Computed values

Crystal  Case  Theory  Remark  Result
m-ZrO2 (010) slab in vacuum (P21/c, 6 cation layers)  1 O replaced by NH on each surface per 27 Å² cell  one-shot HSE06 on r²SCAN+rVV10 orbitals and geometries  not checked against measurements; sensitive to the arrangement of H; the k-mesh can miss a band edge  electron affinity (from the bulk band edge, mean of both faces) 2.41 eV
Sn on P's site in free-standing monolayer phosphorene  -  r²SCAN+rVV10 + SOC  depends on the cell's size; such values missed their lab check  transition level above valence band (0/-1) 0.54 eV; transition level below conduction band (0/-1) 0.49 eV; transition level relative to the vacuum level (0/-1) -4.66 eV
N on O's site in amorphous InGaZnO4 of low density (5.53 g/cm³)  charge +1, as N bonded to an O, with O bonded to Ga at 1.90 Å, In at 2.32 Å, and N bonded to Ga at 1.92 Å, Zn at 1.94 Å, In at 2.29 Å  r2SCAN  a learned potential made the glass  O-N bond length 1.513 Å; highest harmonic wavenumber of the defect's atoms, with the host held 812 cm-1; Bader charge of that O -0.88 e; Bader charge of that N -0.91 e
gaseous CH2NH2  name: aminomethyl radical  ωB97X-D3(BJ)  -  zero-point energy 1.371 eV; lowest harmonic wavenumber 446 cm-1; highest harmonic wavenumber 3682 cm-1